DFT results

| crystal | space group | functional | remark | elastic constant C11 [GPa] | elastic constant C12 [GPa] | elastic constant C13 [GPa] | elastic constant C33 [GPa] | elastic constant C44 [GPa] | elastic constant C66 [GPa] | observed |
|---|---|---|---|---|---|---|---|---|---|---|
| W₅B₂₁ | P6₃/m | PBE+D3 | in the model cell's axes, which needn't be the real crystal's | 636 | 113 | 152 | 554 | 273 | 262 | - |
| cubic Cs₂KMnF₆ | - | MS2 | in the listed cell's axes, as a mean over any domains of the calculated I4/mmm structure | 69.9 | 20.2 | 20.2 | 69.9 | 14.4 | 14.4 | - |
| SiB6 | Pm-3m | r2SCAN | from a calculation that gave no moduli | 418 | 22.7 | 22.7 | 418 | -13.1 | -13.1 | - |
| inverse spinel diiron nickel tetraoxide | Imma | r2SCANh | in the model cell's axes, which needn't be the real crystal's | 330 | 134 | 156 | 283 | 87.0 | 63.6 | - |
| bcc caesium | - | r2SCANh | from a calculation that gave no moduli | 2.1 | 1.8 | 1.8 | 2.1 | 1.4 | 1.4 | C11 2.47 GPa (bcc, single crystal, 78 K), C12 2.06 GPa (cubic, single crystal, 78 K), C44 1.48 GPa (bcc, single crystal, 78 K) |
| antiferroelectric potassium cyanide | - | r2SCAN+D3 | in the model cell's axes, which needn't be the real crystal's | 29.0 | 3.4 | 22.4 | 42.5 | 3.2 | 4.2 | - |
| inverse spinel ferrous orthotitanate | Imma | LDA | in the model cell's axes, which needn't be the real crystal's | 217 | 141 | 133 | 206 | 41.5 | 35.4 | - |
| CoFe2O4 | Imma | LDA | in the model cell's axes, which needn't be the real crystal's | 343 | 198 | 209 | 346 | 65.5 | 57.8 | - |